Simulation summary

| Crystal | System | Method | Remark | Result |
|---|---|---|---|---|
| sapphire (alumina) | (C_{O} + Ga_{Al}) complex, charge +1, spin 1/2, about C1 symmetry, nucleus: Al with 5 O at 1.87 to 2.01 Å and 1 C at 1.94 Å, 1.94 Å from the atom with the most spin | r²SCAN on HSE06 geometries | this charge is never the stable one | quadrupole coupling eQVzz/h of ²⁷Al -12.3 MHz; net spin on the atom (in its Voronoi cell) -0.002 electrons |
| wurtzite aluminum nitride | vanadium dopant on an Al site, charge +1, spin 1/2, about Cs symmetry, nucleus: Al with 4 N at 1.87 to 1.93 Å, 3.07 Å from the atom with the most spin, mean of 2 alike | HSE06 hybrid DFT | sensitive to the k-mesh | quadrupole coupling eQVzz/h of ²⁷Al 5.95 MHz; field-gradient asymmetry η 0.22; net spin on the atom (in its Voronoi cell) 0.004 electrons; net s spin on the atom (in its PAW sphere) 0.002 electrons; net p spin on the atom (in its PAW sphere) 0.002 electrons |